HSE06 run on Cr2Pd6Ni [Fmmm] (remark: not the ground state) finished: density of states within about 0.2 eV of the Fermi level = 0.433 states/eV per atom, spin polarisation near the Fermi level = 22.04 %, largest spin moment on one atom = 3.287 μB
PBEsol run on Pd6CuAs (100) [I4/mmm], t_film = 6.1 Å finished: density of states within about 0.2 eV of the Fermi level = 0.939 states/eV per atom
r2SCAN run on Ni7GaP2 [I4/mmm], (100) surface, 3.6 Å film finished: density of states within about 0.2 eV of the Fermi level = 0.846 states/eV per atom
PBEsol run on TbNi2B2C (100) [I4/mmm], t_film = 5.2 Å finished: density of states within about 0.2 eV of the Fermi level = 1.561 states/eV per atom, spin polarisation near the Fermi level = -70.02 %, largest spin moment on one atom = 5.934 μB